compound; space group; method; result
Au5La; F-43m; PET-MAD-S 1.6 (machine-learned potential); "isotropic shear modulus μ (Hill approximation) 17.09 GPa; VRH-averaged elastic modulus E 48.79 GPa; elastic stiffness coefficient c11 122.4 GPa; elastic stiffness coefficient c12 105.7 GPa; elastic stiffness coefficient c44 27.50 GPa; ν (Hill average) 0.427"
AuCu3In8; Pm-3m; PET-OMAD-S (machine-learned potential); "isotropic shear modulus μ (Hill approximation) 23.81 GPa; VRH-averaged elastic modulus E 63.77 GPa; maximum phonon frequency at Γ (simulation cell) 170.8 cm⁻¹; mixing energy relative to AuIn2 and CuIn2 in the Fm-3m structure 4.788 meV per atom; ν (Hill average) 0.339; longitudinal sound speed in the polycrystalline material 3.379 km s⁻¹"
Ba2O6ScTa; Amm2; DFT (PBEsol); "isotropic shear modulus μ (Hill approximation) 84.39 GPa; VRH-averaged elastic modulus E 211.2 GPa; ν (Hill average) 0.252; longitudinal sound speed in the polycrystalline material 5.951 km s⁻¹; transverse sound velocity vt of the polycrystalline aggregate 3.429 km s⁻¹; Debye temperature from elastic constants 472.6 K"
C4Hf2NbTi; Pmm2; MACE-MPA-0 (machine-learned potential); "isotropic shear modulus μ (Hill approximation) 191.2 GPa; VRH-averaged elastic modulus E 465.2 GPa; ν (Hill average) 0.216; longitudinal sound speed in the polycrystalline material 7.396 km s⁻¹; transverse sound velocity vt of the polycrystalline aggregate 4.449 km s⁻¹; Debye temperature from elastic constants 644.8 K"